Calculated properties

CH3OH* → CH2OH* + H* on Ru(0001) precovered with 11.8 F/nm², periodic surface cell of 1.02 square nanometres / r2SCAN+rVV10//rev-vdW-DF2 (remark: the same calculation in rev-vdW-DF2 missed its lab check on clean surfaces' barriers; the barrier may be too high, as the path starts above the reactants' lowest state) / ETS − EIS, with the adsorbed reactant as initial state: 1.65 eV / TS energy shift, covered minus clean surface, gas-referenced: 0.41 eV
the Si adatom on Si-terminated C11b MoSi2(101), ideal cut, lowest-energy termination / r2SCAN + transition-state theory with r2SCAN vibrations (remark: this method missed its lab check on pure metals' adatoms; this ideal face wouldn't be stable in equilibrium) / log₁₀(D∥ / cm² s⁻¹) of the defect at 300 °C, parallel to [010]: -5.3
the aqueous cleavage of the Si-O bond of Si(CH3)2(OH)-OSi(OH)3 (a cluster model of a low-k organosilicate) by water (helped by NH3), 3 further explicit waters, etchant at 1 mol/L, associative path / r2SCAN-D4/SMD//B3LYP-D4 (remark: this method missed its lab check) / Gibbs free energy of the reactant complex relative to the separated reactants at 25 °C: -5.8 kJ mol⁻¹ / Gibbs free energy change for forming the intermediate adduct from the separated reactants at 25 °C: 59.4 kJ mol⁻¹ / Gibbs free energy change ΔG on going from the separated reactants to the second TS (Si–O scission) at 25 °C: 81.1 kJ mol⁻¹ / ΔG of the product complex vs. separated reactants (25 °C): 13.8 kJ mol⁻¹
Si0.5Ge0.5(100)-(2×1) with the dangling bond of every dimer atom saturated by one Cl, Mo atom (in Cl2MoO2; bonded to 2 O and 2 Cl, and to Cl of the surface) of reacted MoO2Cl2 (turned into Cl3MoO2 (with Cl from the slab, on Si)), coverage = 0.82/nm2 / r2SCAN on r2SCAN+rVV10 geometries (remark: one random arrangement of the alloy; other products may be lower; less sure, as electrons probably drifted into a level that the hole pulls down) / final-state Bader charge of Mo, including the core-hole charge: 2.02 e / adsorbate's uptake of Bader electrons in response to core ionisation (overstates the charge transfer): 0.84
monoclinic HfO2, defect pair of an aluminum atom occupying a hafnium lattice site and interstitial copper, charge +1, spin 1/2, about C1 symmetry, nucleus: Cu with 5 O at 1.90 to 2.30 Å, 1 Al at 2.49 Å and 1 Hf at 2.69 Å, part of the defect and with the most spin / DFT-HSE06 / ∫(ρ↑ − ρ↓) dV over the atom's Voronoi cell: 0.668 electrons / integrated s spin density inside the atomic PAW sphere: 0.002 electrons / PAW-sphere p spin population of the atom: -0.005 electrons / d-orbital spin population in the atom's PAW sphere: 0.686 electrons
Ge(111), with one H on each top Ge atom, etch step (*Ge)GeH3 + H2O(g) → *GeH + GeH3(OH)(g) (H2O breaking the last Ge-Ge back bond), 1.25 nm² cell / transition-state theory on HSE06-D3(BJ)//r2SCAN+rVV10 (remark: r2SCAN+rVV10 missed its lab check on barriers) / log base 10 of the number of barrier crossings per second per open site from the gas at 25 °C and 1 Torr: -24.9 / log base 10 of the number of barrier crossings per second per open site from the gas at 250 °C and 1 Torr: -13.5 / log base 10 of the number of barrier crossings per second per open site from the gas at 600 °C and 1 Torr: -7.4
N6Ta5 (P63/mcm), sodium atom occupying a tantalum lattice site, energetically preferred site among the inequivalent ones / PBEsol on r2SCAN geometries (remark: not checked against measurements) / Na impurity formation energy, referenced to bulk Na and bulk Ta: 0.67 eV
defect complex of C_O and H near the interface of amorphous SiO2 on amorphous InGaZnO4, in the amorphous InGaZnO4, 2.2 Å away from interface 2 / TASK (remark: one site in one model; a metastable level in HSE06; the glass itself may hold the carrier; includes a wider rearrangement of the stack; the same calculation in HSE06 missed its lab check) / (+1/0) charge transition level above the a-InGaZnO4 VBM: 1.54 eV